DFT results

AlBP2 (P3m1) was studied in r2SCAN, where its calculated Eg^dir equals 1.205 eV. Cd2STe (I-42d) was studied in optPBE-vdW, where its volume per atom equals 31.1 Å^3/atom. Within PBEsol, KAgO2 (Pmmm) is found to have a volume per atom of 15.5 Å^3/atom. LaRu2BGe2 (P4/mmm) was studied in PET-OMAD-S (machine-learned potential), where its VRH shear modulus G equals 71.20 GPa, its E_Hill equals 183.5 GPa, its elastic constant C11 equals 316.7 GPa, its elastic constant C12 equals 101.9 GPa, its elastic constant C13 equals 67.26 GPa and its elastic constant C33 equals 223.4 GPa. Within LDA, Ag2HgGeSe2Te2 (Fmm2) (remark: without LO-TO splitting) is found to have a highest phonon wavenumber at q = 0 (without LO–TO splitting) of 239 cm^-1. MoNiAl (P-6m2) was studied in EAM (force field), where its volume per atom equals 15.2 Å^3/atom. Within r2SCAN0, CaC2N2Se2 (C2/c) (uniaxially strained by +1.2% along [010]) is found to have a calculated energy gap of 5.07 eV. Within r2SCAN, MgCdSeS (Pmm2) ((001)-plane biaxial strain: -1.5%) is found to have a strain energy of 4.193 meV/atom and an average of the two in-plane principal stresses (tension taken as positive) of -2.234 GPa. Sc6HfZrCu4 (I4/mmm) was studied in r2SCAN, where its DOS near EF (about ±0.4 eV) equals 0.907 states/eV per atom, its largest normal-mode wavenumber at the simulation cell's Brillouin-zone center equals 246.2 cm^-1 and its energy of mixing ΔE_mix (reference states: Sc3HfCu2 and Sc3ZrCu2, both in space group P4/mmm) equals -0.076 meV/atom. NbTiCN (P2/m) was studied in r2SCAN, where its DOS near EF (about ±0.2 eV) equals 0.334 states/eV per atom. Within r2SCAN, Mg2CoAl3 (P63/mmc) is found to have a density of 3.261 g/cm^3, a mean nearest-neighbor separation of 2.645 Å, a cell length a of 5.227 Å, a unit-cell edge length c of 8.112 Å and a ⟨dNN⟩ (Co site, 6-fold coordination) of 2.506 Å. Within PBEsol, open-framework silicon (Si24) (uniaxially strained by -0.8% along [010]) is found to have a lowest zone-center optical phonon frequency (negative if imaginary) of 54.05 cm^-1. Ca3MgAg5La3 (Imm2) was studied in HISS, where its DOS near EF (about ±0.4 eV) equals 0.644 states/eV per atom and its energy of mixing ΔE_mix (reference states: CaMg2La and CaAg2La, both in space group Fm-3m) equals 12.09 meV/atom. Ga3Al2BAs6 (P3m1) ((0001)-plane biaxial strain: +1.6%) was studied in PBEsol, where its lowest zone-center optical phonon frequency (negative if imaginary) equals 40.79 cm^-1. AlGa2PAs2 (I-4m2) (uniaxially strained by +1% along [100]) was studied in SG4, where its calculated energy gap equals 1.19 eV. Cd2Rh2Ge (C2/m) was studied in r2SCAN, where its volume per atom equals 17.6 Å^3/atom.